First-principles data

Calculations on a (001)-oriented surface of Mg5 Pd6 Sn1 in P2/m, #10 (6.6 Å thick layer) with HSE06 yield an E_vac − EF of 4.16 eV. With PET-MAD-S 1.6 (machine-learned potential), we obtain for Nb4Mo8IrRh3 in Cm a B0 of 212 GPa. Calculations on Al1 Ge1 O5 Y1 in Pbam, #55 with r2SCAN yield a formation energy per atom of -3.02 eV/atom. With AM05, we obtain for Ag2 Au1 Cu1 in P4/mmm, #123 a density of states within about 0.4 eV of the Fermi energy of 0.281 states/eV per atom. With PBEsol, we obtain for Vac(Mo)^{0} (site 4 of 4) in Mo7 Ta1 in P4/mmm, #123 (supercell size: 32 atoms) a density of states within about 0.4 eV of the Fermi energy of 0.595 states/eV per atom. Calculations on a 2D form of Ge1 S1 Se1 in P21/c, #14 (1 monolayer) with rev-vdW-DF2 yield a cleaving energy of 0.27 J/m^2. Calculations on W(Mo) in Mo2 S8 V1 Zr1 in Imm2, #44 (site fraction 1/4) with rVV10 yield a substitution energy E_sub of 0.19 eV. With LDA, we obtain for CsRbAg2HfSe4 in P2 a calculated widest DOS gap near the Fermi level EF of 1.454 eV and a calculated electronic gap between occupied and empty levels of 1.454 eV.